Compound  Space group  System  Theory  Remark  Result
rhombohedral YLaAsSb(11$\bar{2}$0)  R3m  6.5 Å film  AM05  -  E$_{vac}$ − E$_{CBM}$ 3.25 eV
rhombohedral Pt$_{3}$IrSb$_{8}$  R$\bar{3}$  -  r2SCAN  doubtful  density of electronic states g(E) within roughly 0.4 eV on either side of the Fermi level 0.392 states/eV per atom
tetragonal lithium aluminum diselenide  P$\bar{4}$m2  -  PET-MAD-S 1.6 (machine-learned potential)  -  volume per atom 22.9 A^3/atom
tetragonal SnCs$_{2}$Cl$_{3}$Br  I4mm  -  mBEEF  -  m$_{e}$* 0.30 mₑ
tetragonal ZrBa$_{6}$O$_{8}$  I4/mmm  point defect K$_\text{Ba}$, 1 in 12  PBEsol  doubtful: the moment doesn't fit the electron count, so bands are partly filled on this k-mesh  net spin magnetisation per cell 0.532 μ_B; largest on-site spin moment 0.048 μ_B
Fe5Co2Ni  Pm  neutral Ni vacancy, 32-atom cell  HSE12s  -  density of electronic states g(E) within roughly 0.4 eV on either side of the Fermi level 0.305 states/eV per atom; spin polarisation of the electronic states near the Fermi level -25.94 %; net spin magnetisation per cell 79.34 μ_B; largest on-site spin moment 3.272 μ_B
monoclinic BiRuO$_{4}$(001)  P2$_{1}$/c  7.3 Å film  PBEsol  -  mean nearest-neighbour (NN) spacing 1.943 Å; film thickness measured between the outermost atomic centers 6.535 Å; closest atom–atom distance 1.807 Å
Ti2ZrMoSe8  C2/m  -  HSE06  -  calculated energy gap 0.00 eV
cubic CaSrSi  F$\bar{4}$3m  neutral point defect Ca$_\text{Sr}$, 24-atom cell, from the pure elements  SOGGA  -  defect formation energy -0.11 eV
orthorhombic Ga$_{2}$CrMn$_{3}$  Amm2  -  r2SCAN  -  volume per atom 11.6 A^3/atom
cubic Cu$_{7}$Cr  Fm$\bar{3}$m  point defect Fe$_\text{Cr}$, 1 in 4  LDA  doubtful: it includes the strain energy of another functional's geometry  substitution energy -0.44 eV
cubic AlCoIrHf(110)  F$\bar{4}$3m  8.7 Å film  HISS  -  density of electronic states g(E) within roughly 0.2 eV on either side of the Fermi level 0.251 states/eV per atom; spin polarisation of the electronic states near the Fermi level 53.47 %; largest on-site spin moment 1.683 μ_B
WMo2Al8  C2/m  (100) surface, 9.0 Å film  BLYP  -  density of electronic states g(E) within roughly 0.2 eV on either side of the Fermi level 0.578 states/eV per atom
rhombohedral Sc$_{8}$P$_{3}$S$_{4}$O  R$\bar{3}$m  point defect Te$_\text{S}$ (site 1 of 2), 1 in 8  HSE06  doubtful: this method may have relaxed the cell to another structure than the given one  density of electronic states g(E) within roughly 0.4 eV on either side of the Fermi level 0.327 states/eV per atom
Mg4Pt2GaGe  P-6m2  (11-20) surface, 10.9 Å film  r2SCAN+rVV10  -  calculated energy gap 0.00 eV
orthorhombic ordered Hf$_{2}$Ir$_{2}$CoNiAl$_{0.5}$Ga$_{1.5}$  Fmm2  -  PBEsol  -  E$_{form}$ -0.70 eV per atom